Simulation summary

Formula & Method & Remark & Log10 of the doping limit per cm³ \\
\hline
Ge, doped with 10^20.4 cm⁻³ Ga, grown at 900 °C & HSE (25% exact exchange in Si, 33% in Ge) defect energies with mass action & in holes, at the solubility limit & 20.72 \\
GaAs grown in a hydrogen ambient (10^−2 bar, 930 °C, anion share 0) with Mg at a doping level of 10^16.87 cm⁻³ and given a post-growth anneal at 500 °C & HSE (33% exact exchange) defect energies in mass action & in holes, at the solubility limit & 18.73 \\